{"formula": "amorphous ternary oxide containing indium and gallium in a mole ratio of 3 to 1", "case": "In atom (bonded to 5 O; to 6 O without the defect; 3.77 Å from the defect) at an O vacancy holding one H (charge +1; as H on metal; the missing O was bonded to 4 In; nearest metals In at 1.9 Å, In at 2.3 Å, In at 2.6 Å, In at 2.8 Å and In at 3.3 Å)", "xc": "HSE06 on r²SCAN geometries", "remark": "such values missed their lab check, which had only other elements; a learned potential made the glass", "indium-115 quadrupolar coupling C_Q [MHz]": -192}
{"formula": "non-polar Pbcn phase of HfO2 with 3.12% of the cations replaced by Mg and 6.25% by Ta", "case": "0 GPa, Hf29Ta2MgO64 quasirandom supercell, single configuration", "xc": "r²SCAN+rVV10", "effective coordination number around Ta": 5.7, "mean bond length at Ta sites [Å]": 1.986, "effective coordination number around Hf": 5.8, "mean bond length at Hf sites [Å]": 2.078, "effective coordination number around Mg": 5.9, "mean bond length at Mg sites [Å]": 2.100}
{"formula": "CH3C(C)CH2* on Al/Ru-terminated RuAl(110)", "xc": "rev-vdW-DF2", "d(C_ads–Ru_surf), shortest [Å]": 1.88, "d(C_ads–Al_surf), shortest [Å]": 2.53, "longest intra-adsorbate C-C bond length [Å]": 1.51, "d_max(C-H) within the adsorbate [Å]": 1.10}
{"formula": "amorphous ternary oxide containing indium and gallium in a mole ratio of 2 to 1", "case": "Ga atom (bonded to 5 O; 2.93 Å from the defect) at interstitial H (charge -1; as H on metal; nearest metals In at 1.8 Å, Ga at 2.5 Å, Ga at 2.8 Å, Ga at 2.9 Å and Ga at 3.0 Å)", "xc": "LAK on r²SCAN geometries", "remark": "such values missed their lab check; a learned potential made the glass; usually not the lowest form at this charge; includes a lasting rearrangement of the glass", "C_Q(⁷¹Ga) [MHz]": 24.2}
{"formula": "Si0.5Ge0.5(100)-(2×1), with one F on each dimer atom", "case": "etch step F(g) → F (on its neighbour Ge), with none of the surface's bonds parted, though Ge-Ge is stretched to 3.0 Å (the first reaction of F• near the Si-Ge back bond of (*Ge)2(*GeF)SiF), near the site: one Ge atom starts bonded to Si at 2.38, Ge at 2.44, Ge at 2.45, Ge at 2.45 Å, 1.22 nm² cell", "xc": "r²SCAN+rVV10", "remark": "not checked against measurements; its electronic state is in doubt; one random arrangement of the alloy", "energy of reaction, separated reactants to product [eV]": -2.86}
{"formula": "the aqueous oxidation of the Si-H bond of SiH(SiH3)2-H (a cluster model of silicon) by H2O2 with HF", "case": "3 further explicit waters, etchant at 1 mol/L, its parts already together, one-step oxidation", "xc": "PBE0-D3(BJ)/SMD//B3LYP-D4", "remark": "this method missed its lab check", "GTS − ΣG(isolated reactants) (25 °C, Si-O and H-O formed, Si-H and O-O cleaved, 4 H transferred) [kJ mol⁻¹]": 130.7}
{"formula": "fluorinated wurtzite ZnO(10-10) slab, 11.9 F per nm²", "case": "surface Zn atom (bonded to O and 2 F, and to O of the adsorbate; 0.9 Å below the adsorbate-free surface's top heavy atom; one of 2 alike) beside reacted acetylacetone (enol) (split into C5H7O2 (on Zn) and H (on O)), surface coverage 0.75 nm⁻²", "xc": "r²SCAN+rVV10", "remark": "the surface is metastable, as it has a lower form; other products may be lower", "interatomic distance between bonded Zn and O atoms [Å]": 1.93, "shortest Zn-F bond distance [Å]": 1.98, "longest Zn-F bond distance [Å]": 2.01, "Zn–O bond length to the adsorbate [Å]": 2.03}
{"formula": "amorphous mixed oxide of indium, gallium and zinc in the atomic proportions 1:3:6", "case": "O atom (bonded to 1 In, 2 Ga and 1 Zn at 1.88 to 2.23 Å), no defects, quench #6", "xc": "r²SCAN", "remark": "such values missed their lab check; a learned potential made the glass", "¹⁷O quadrupolar coupling constant C_Q [MHz]": -1.62, "quadrupole asymmetry parameter η": 0.39}
{"formula": "Hf-doped ZnO (P63mc, 6.25% of Zn sites substituted, 2.6×10²¹ cm⁻³)", "case": "neutral impurities periodically arranged on sites of 3m symmetry, cell dimensions from r2SCAN for the undoped crystal", "xc": "r²SCAN", "remark": "the same calculation in HSE06 missed its lab check; another form is close in energy, and other methods may prefer it", "spin-orbit-induced relative change in m*_opt of the undoped host at equivalent rigid-band electron doping [%]": 0.0}
{"formula": "free-standing (111) slab of polar orthorhombic (Pca21) HfO2 with 6 cation layers", "case": "silicon substituted for hafnium in the surface cation layer on the positive polar side, 1 per 90 Å² (1×2) cell, each cell with 2 OH⁻ added on the positive side and 2 H⁺ on the negative, polar axis along c", "xc": "one-shot HSE06 on r²SCAN+rVV10 orbitals and geometries", "remark": "the same calculation in r2SCAN+rVV10 missed its lab check", "segregation energy relative to the film center (negative = favorable) [eV per Si]": -1.812}
{"formula": "Zr-O bond-breaking reaction in wet etching of Zr silicate by aqueous H3PO4 (cluster model Zr(OSiH3)2(OH)-OSiH3)", "case": "explicit solvation by 3 further H2O, 1 mol dm⁻³ etchant, mechanism in which the metal first coordinates the new ligand", "xc": "ωB97M-V/SMD//B3LYP-D4", "remark": "this method missed its lab check; in ωB97M-V/SMD it lies below a neighboring minimum, so is no barrier from that side; includes the metal's uptake of water; the metal may hold too few waters; forms with a further bridge, which can be much lower, were left out", "ΔG of TS2 vs. separated reactants (H transfer, 25 °C) [kJ mol⁻¹]": -49.2}
{"formula": "amorphous mixed oxide of indium, gallium and zinc in the atomic proportions 1:4:1", "case": "O atom (bonded to 1 In, 2 Ga and 1 Zn; to 1 In and 2 Ga without the defect; 3.96 Å from the defect) at an O vacancy holding two H (charge +2; as one H on metal and a hydroxyl; the missing O was bonded to 2 Ga and 1 Zn; nearest metals Ga at 1.8 Å, Ga at 1.9 Å, Zn at 2.6 Å, Ga at 2.9 Å and Ga at 3.7 Å)", "xc": "LAK on r²SCAN geometries", "remark": "such values missed their lab check; a learned potential made the glass", "¹⁷O quadrupolar coupling constant C_Q [MHz]": 1.84}
{"formula": "θ-aluminium oxide", "case": "magnesium dopant on an aluminum site adjacent to a hafnium dopant on an aluminum site, charge +1, spin 1/2, on the Al site with 6 O at a mean 1.93 Å and the Al site with 6 O at a mean 1.93 Å, about C1 symmetry, nucleus: Al with 6 O at 1.87 to 1.96 Å, 1.96 Å from the atom with the most spin", "xc": "PBEsol on HSE06 geometries", "remark": "HSE06, which gave the structure, may spread the hole too far", "e²qQ/h of ²⁷Al [MHz]": 2.47, "net unpaired spin inside the atomic Voronoi polyhedron [electrons]": -0.004}
{"formula": "c-elemental silicon", "case": "manganese interstitial adjacent to a substitutional gallium impurity, charge +1, spin 5/2, about C3v symmetry, nucleus: Mn with 1 Ga at 2.47 Å and 9 Si at 2.52 to 2.82 Å, part of the defect and with the most spin", "xc": "DD-PBE0 on HSE06 geometries", "remark": "not checked against measurements", "CQ(⁵⁵Mn) [MHz]": -13.8}
{"formula": "hexagonal elemental ruthenium", "sg": "P6_3/mmc, no. 194", "case": "C_i–S_Ru defect pair, supercell size: 96 sites", "xc": "r²SCAN", "remark": "not checked against measurements; the interaction reaches far, so further shells and periodic images may matter; only an order of magnitude, with no vibrational entropy", "log₁₀ K_pair at 100 °C (dilute-limit equilibrium ratio of pair concentration to the product of isolated-solute concentrations, all per host atom)": 8.3, "log₁₀ K_pair at 400 °C (dilute-limit equilibrium ratio of pair concentration to the product of isolated-solute concentrations, all per host atom)": 4.8}
{"formula": "Ruddlesden-Popper Sr4Hf3O10", "case": "(001) film at +2% biaxial strain, space group P21/c, the ideal Ruddlesden-Popper cell's axes a ≤ b", "xc": "PBEsol on r²SCAN+rVV10 geometries", "remark": "not checked against measurements; the Ruddlesden-Popper cell can't hold tilts that may lower it", "mean Born effective charge Z*aa of O [e]": -2.66, "average Born effective charge of O along the b axis [e]": -2.66, "avg. O Born effective charge (BEC, cc component) [e]": -2.66}